Calculated properties

Q: What does rev-vdW-DF2 give for an ordered monolayer of the thiol C12H10S (R-SH → RS* + H*, R = biphenyl-4-yl, H* on a surface anion) on bare (0001)-oriented α-Al$_{2}$O$_{3}$ substrate (5.11 molecules per nm², 2 per cell) (remark: this kind of calculation missed its lab check)?
A: The ML thickness (top atom of uncoated substrate to top atom of film, leaving out H) is 10.8 Å.

Task: estimate the rev-vdW-DF2 result for an ordered monolayer of the phosphonic acid C4H11O3P (R-PO(OH)2 → RPO3* + H2, R = butyl) on bare W(110) surface (3.54 molecules per nm², 1 per cell) (remark: this kind of calculation missed its lab check).
Answer: ML thickness (top atom of uncoated substrate to top atom of film, leaving out H) 5.9 Å

Task: estimate the rev-vdW-DF2 result for an ordered monolayer of the thiol C12H23F3S (R-SH → RS* + ½ H2, R = 12,12,12-trifluorododecyl) on bare Cu(100) surface (3.16 molecules per nm², 1 per cell) (remark: this kind of calculation missed its lab check; without the metal adatoms that real thiolates bind).
Answer: ML thickness (top atom of uncoated substrate to top atom of film, leaving out H) 11.9 Å

Q: What does rev-vdW-DF2 give for an ordered monolayer of the carboxylic acid C7H6O2 (R-COOH → RCOO* + H*, R = phenyl, H* on a surface anion) on adsorbate-free Cu$_{2}$O(111) (3.23 molecules per nm², 1 per cell) (remark: this kind of calculation missed its lab check; a non-stoichiometric surface may be more stable; protons moved, so the layer isn't quite the equation's product; includes a rearrangement of the surface)?
A: The ML thickness (top atom of uncoated substrate to top atom of film, leaving out H) is 6.0 Å.